Simulation summary

r²SCAN predicts that a Pd_C center in Ti2CN (I41/amd) (atomically ordered alloy) (remark: not checked against measurements) has a heat of solution of palladium (references: bulk Pd, diamond-phase carbon) of 4.93 eV. r²SCAN predicts that an O atom (bonded to 1 In and 2 Ga; 3.98 Å from the defect) at interstitial H (charge -1; as a hydroxyl; nearest metals Ga at 2.4 Å, Ga at 2.7 Å, In at 2.8 Å, In at 3.0 Å and Ga at 3.1 Å) in amorphous In-Ga-Zn-O (In:Ga:Zn = 1:4:1) (remark: such values missed their lab check; a learned potential made the glass; metals trap two of the electrons, and in HSE06 such forms are almost never as stable as charge +1) has a ¹⁷O QCC (C_Q) of 3.92 MHz and an EFG asymmetry parameter η of 0.88. r2SCAN on HSE06 geometries predicts that the (Ga_Si + Mg_Si) complex in 4H-silicon carbide (4H polytype, charge 0, spin 3/2, on the hexagonal site of Si and the quasi-cubic site of Si, about Cs symmetry, nucleus: C with 3 Si at 1.86 Å and 1 Mg at 2.17 Å, 3.34 Å from the atom with the most spin) (remark: in a test radical the isotropic part was over 25% off the all-electron value) has a carbon-13 contact hyperfine coupling of 19.8 MHz and a ¹³C anisotropic hyperfine parameter b (A∥ = a + 2b) of 11.1 MHz. HSE06 predicts that the (Cl_O + Mg_Ga) complex in beta-gallia (charge +1, spin 1/2, on the O site with 3 Ga at a mean 1.91 Å and the Ga site with 6 O at a mean 2.00 Å, about C1 symmetry, nucleus: Ga with 4 O at 1.81 to 1.92 Å, 1.92 Å from the atom with the most spin) has a C_Q(⁶⁹Ga) of 30.4 MHz, an EFG asymmetry parameter η of 0.33, a net spin within the atom's Voronoi cell of -0.005 electrons, a s-orbital spin population in the atom's PAW sphere of -0.005 electrons, an atomic p spin population ρ_p (PAW sphere) of -0.010 electrons and an atomic d spin population ρ_d (PAW sphere) of 0.006 electrons. BEEF-vdW on rescaled rev-vdW-DF2 geometries gives Rh substituting for one Si atom in the top layer of Si/Ti-terminated TiSi(210) (axes b < c < a) (remark: the same calculation in rev-vdW-DF2 missed its lab check on pure metals) an E_f(Rh_Si) with respect to solid Rh and Si of 0.94 eV and a seg. energy (ref. like site at depth 5.0 Å, negative favors this site) of -0.11 eV. HSE06 on r2SCAN geometries gives an O atom (bonded to 1 Ga and 3 Zn at 1.84 to 2.28 Å) in amorphous Ga-Zn oxide (Ga:Zn = 1:2) (defect-free, quenched sample 3) (remark: such values missed their lab check; a learned potential made the glass) a ¹⁷O QCC (C_Q) of 2.57 MHz. PBEsol with a finer k-mesh on r2SCAN+rVV10 geometries gives a short-circuited metal-insulator-metal stack (metal: Pt(111), insulator: wurtzite Al0.67Sc0.33N(0001)) (t = 8 cation planes, chain-ordered alloy with zigzag chains of the less abundant cation, fcc Pt lattice-matched to the film by strain, abrupt single-domain model, 1 ML Ta replacing the outermost electrode plane at the top interface, P toward the top interface) (remark: the same calculation in HSE06 missed its lab check; an electrode reconstructed) a φ_Bn at the interface where P points from the electrode into the film of 1.56 eV, a Schottky barrier for electrons Φ_Bn (P toward the contact) of 1.50 eV, an E_F − E_V at the interface that the polarisation points away from of 1.25 eV and a Φ_p (P pointing toward the interface) of 1.31 eV. r²SCAN gives Al diffusion along the coincidence interface of Ru(0001) with Ta-terminated WC-type TaN(0001) (surface cell ratio 16:13, misorientation 13.9°, ε1 = 2.2% and ε2 = 2.2% in TaN) (remark: this method missed its lab check; an idealized interface) a segregation energy relative to the most stable site in bulk Ru (negative = favourable) of -0.33 eV. PBE0-D3(BJ)//ωB97X-D3(BJ) gives the complex of Ta(SiCl3)Br4 with SiBrCl3 resulting from gas-phase silyl group transfer between TaBr5 and Si2Cl6 (S = 0) (remark: not checked against measurements) a H(298 K) − ΣH(free reactants, 298 K) of 10.2 kJ mol⁻¹. PBEsol predicts that charge-compensated Tb-doped tetragonal HfO2 (P42/nmc) with Tb on 6.25% of cation sites and vacancies on 1.56% of O sites (zero external stress, random alloy modelled by one Hf30Tb2O63 SQS) (remark: not checked against measurements; 4f levels left out) has a calculated E_g (counting any defect levels) of 4.38 eV. r2SCAN+rVV10 gives the band of the O-H stretch of OH bonded to Si (2 modes per cell) at the reacting site before the step O-H* + O-Ru(C5H5)* → (O)2Ru* + CpH (earlier: RuCp2 binds at O-H and loses Cp as CpH) on amorphous SiO2 with 4.1 OH/nm² (lateral cell size 1.5 nm²) (remark: such values missed their lab check in r2SCAN+rVV10; one small patch, and a learned potential made the glass) an ω_harm (intensity-weighted mean) of 3841 1/cm, a ν_anh (Morse estimate) of 3655 1/cm and a harmonic wavenumber after deuteration (H → D) of 2797 1/cm. r²SCAN predicts that an ordered alloy formed by replacing 1 out of every 16 W atoms with Sn in W (tungsten) (Im-3m) (W15Sn cell in Pm-3m, no net charge, uniaxial-stress tension in [100], other stress components zero) (remark: not checked against measurements; earlier instabilities weren't tested) has an ideal strength in tension (first peak of the true stress vs. strain curve) of 24.8 GPa, an ε_eng at peak tensile stress of 15 % and a Δσ_ideal/σ_ideal(pure host) of -23.4 %. rev-vdW-DF2 gives a heterobilayer of antiparallel GaSe-type AlSe stacked on PtSe2 in the AbC BaaB configuration (stacking listed bottom to top, anions in uppercase, layers strained to a common in-plane lattice constant) (remark: not checked against measurements; sensitive to the choice of valence shells) an energy relative to AbC AccA stacking of -1.17 meV per unit cell and an interlayer spacing d (between the facing atomic planes) of 3.115 Å. HSE06 on r2SCAN geometries predicts that a Ga atom (bonded to 5 O at 1.88 to 1.99 Å) in amorphous InGaO_x (In/Ga = 3/1) (quenched sample no. 8, free of defects) (remark: such values missed their lab check; a learned potential made the glass; the sign means little, as η is near 1) has a ⁷¹Ga quadrupole coupling C_Q (eQV_zz/h) of 14.5 MHz. ωB97M-V/SMD//B3LYP-D4 predicts that SiF3–OGa(OH)2(H2O) in an aqueous environment (pre-attack state, target bond denoted by the dash) has a Si(central)–O(leaving) Wiberg index of 0.90, a partial charge on the central Si from IAO population analysis of 2.12 e, an IAO partial charge of the leaving oxygen atom of -1.02 e, an E(HOMO) of -11.111 eV and a LUMO eigenvalue (state may have diffuse character) of 0.315 eV. PBEsol on r2SCAN geometries gives iron diffusing by the vacancy mechanism in ZrC (zirconium monocarbide) (Fm-3m) (replacing carbon, with a carbon-site vacancy as its partner) (remark: not checked against measurements) an E_b(solute–vacancy), with E_b > 0 for attraction of 0.33 eV. PBEsol on r2SCAN geometries gives interstitially incorporated Ti in amorphous Pd80Si20 (starting positions at the largest voids, after relaxation, mean over sites) (remark: not checked against measurements; a learned potential made the glass) a solution energy with bulk titanium as the reference state of -1.25 eV. PBEsol on r2SCAN geometries gives interstitially incorporated In in amorphous TiB2 (starting positions at the largest voids, after relaxation, mean over sites) (remark: not checked against measurements; a learned potential made the glass; an estimate, as the glass settled further at some sites; the glass settled further at some sites) a solution energy with bulk indium as the reference state of 1.25 eV. PBEsol predicts that the band of the bend of CH bonded to two C and Si (mixed with the bend of CH bonded to two C; C-C stretch of CH bonded to two C; the highest in wavenumber of 3 such; one mode per cell) at the reacting site after the step Si-H* + CoCp2 → Si-C5H5* + CoH(C5H5) on 2×1-reconstructed (100) face of silicon with one hydrogen atom chemisorbed on every dimer atom (lateral cell size 1.2 nm²) (remark: the product may have lower forms) has an ω_harm of 1191 1/cm. optB88-vdW//rev-vdW-DF2 predicts that the reaction Rh(hfac)(CO)2* + O* → Rh(CF3C(O)CC(CF3)O)(CO)2* + OH* on Rh(100) (hfac: hexafluoroacetylacetonate) (remark: the same calculation in rev-vdW-DF2 missed its lab check; the barrier may be too low, as DFT didn't follow the whole path) has a transition-state energy relative to the separately adsorbed reactants of 1.23 eV. harmonic transition-state theory on optB88-vdW//rev-vdW-DF2 gives the reaction Al(CH3)3* → Al(CH3)2* + CH3* on Al/Ni-terminated NiAl(110) precovered with 2.4 dmap per nm² (1.64 nm² cell, dmap: 1-dimethylamino-2-propoxide) (remark: the same calculation in rev-vdW-DF2 missed its lab check on clean surfaces' barriers; the layer has a lower arrangement that the search missed; the saddle has no imaginary mode on a rigid slab) a 200 °C forward rate constant, log10(k/s⁻¹) of 6.5, a 300 °C forward rate constant, log10(k/s⁻¹) of 7.0 and a 400 °C forward rate constant, log10(k/s⁻¹) of 7.4. PBEsol ΔSCF on r2SCAN+rVV10 geometries gives an O atom (in C4H10AlO; bonded to C and Al, and to Hf of the surface) of reacted AlMe2(OiPr) (split into C4H10AlO (on Hf and O) and CH3 (on Hf)) on bare monoclinic HfO2(001) (coverage 0.95 per nm²) (remark: not checked against measurements; the surface is metastable, as it has a lower form; other products may be lower) a shift in oxygen 1s binding energy from that of oxygen bonded to carbon and aluminum in dimethylaluminium isopropoxide vapour of 0.59 eV. PBEsol on rescaled r2SCAN geometries gives a free-standing wire, 0.47 nm across and running along [100], of Ni2Si (dinickel silicide) (Pnma) (8 atoms per unit cell, composition Ni5Si3) (remark: not checked against measurements) an E − E_bulk per atom (0 K, μ of excess atoms set to that of diamond-cubic Si) of 1.364 eV atom⁻¹ and an excess energy normalized by nominal surface area (T = 0 K, extra atoms referred to diamond-phase Si) of 2.41 J/m^2. PBEsol ΔSCF on r2SCAN geometries gives the (N_O + H_i) complex in bixbyite scandium(III) oxide (charge 0, atom: O with 4 Sc at 2.06 to 2.19 Å, 2.7 Å from the defect) (remark: such values missed their lab check) an O 1s core-level binding energy shift from the defect-free crystal of -0.08 eV.